First-principles data

| formula | symmetry | case | method | remark | result |
|---|---|---|---|---|---|
| cubic InP | F4̄3m | Be replacing In at the coherent twin interface with (111) twin plane, a rotation twin, charge -1 | r2SCAN (VASP) | - | QTAIM charge of Be in the site adjacent to the fault plane 1.6 e; closest beryllium–phosphorus contact at the position nearest the plane of the fault 2.268 angstrom; off-center displacement of Be at the site closest to the fault plane 0.00 angstrom; Bader charge of Be far from the fault 1.6 e; d_min(Be–P) far from the fault 2.261 angstrom; off-center displacement of Be far from the fault 0.00 angstrom |
| the gas-phase ion-pair formation e⁻ + SiH2MeCl → SiHMeCl⁺ + H⁻ + e⁻ | - | - | CCSD(T)//ωB97X-D3(BJ) | not checked against measurements | thermodynamic threshold energy at 0 K 10.46 eV |
| Ru(0001) with a quarter monolayer of atomic oxygen adsorbed at hcp hollows in a (2×2) arrangement | - | O atom (bonded to O, and to Ru of the surface) of intact adsorbed O2, coverage 0.99 per nm² | r2SCAN+rVV10 | at best metastable, as a reacted form is lower | internuclear distance of the oxygen-oxygen bond 1.44 angstrom; oxygen–ruthenium bond distance to the surface 1.97 angstrom; height z (z = 0 at the top heavy atom of the adsorbate-free surface) 0.7 angstrom |
| SnO2 (P42/mnm) with Sb on 4.17% of the Sn sites (1.1×10²¹ cm⁻³) | - | periodic array of neutral dopants, at the undoped r2SCAN lattice, no spin-orbit coupling | LAK on r2SCAN geometries | not checked against measurements | doping-induced valence band edge shift (aligned at the host cores) -0.046 eV; unfolded spectral weight of the valence band maximum 99 %; percentage contribution of antimony to the valence band maximum (VBM) 0.0 %; doping-induced conduction band edge shift (aligned at the host cores) -0.181 eV; CBM spectral weight 98 %; Sb contribution to the conduction band minimum 5.5 % |
| Ta grown pseudomorphically on Ir(110) | - | 3 monolayers | r2SCAN+rVV10 | - | work function, φ 4.09 eV; shortest interfacial bond length to substrate Ir 2.72 angstrom; net atomic charge from Bader analysis, per first-layer atom 0.91 e; surface-layer spin moment per atom, magnitude, from Hirshfeld analysis 0.41 Bohr magnetons; first moment of the top layer's d-projected DOS relative to E_F 0.96 eV |
| beryllium-doped wurtzite ZnO (4.17% of cation sites) | - | stress-free, one quasi-random Zn46Be2O48 cell | r2SCAN+rVV10 | - | density ρ 5.731 g/cm³; effective polar optical phonon frequency in the plane normal to c 413 cm-1; effective IR-active phonon frequency for E ∥ c 394 cm-1 |
| Al-for-Mo substitution at the (114)[11̄0] symmetric tilt grain boundary in MoSi₂ with the C11b structure | - | substituting for Mo 2.6 Å from the boundary plane, one solute atom per 0.81 nm² | DFT (r2SCAN) | not checked against measurements | E_seg relative to a substitutional site in bulk MoSi₂ (negative if bound) -1.22 eV |
| In-Ga-Zn oxide (amorphous, 2:1:1 metal atomic ratio) | - | O atom (bonded to 2 In, 1 Ga and 1 Zn at 1.90 to 2.28 Å), defect-free, quenched sample 3 | r2SCAN with semicore states | such values missed their lab check; a learned potential made the glass | C_Q(¹⁷O) 1.78 MHz |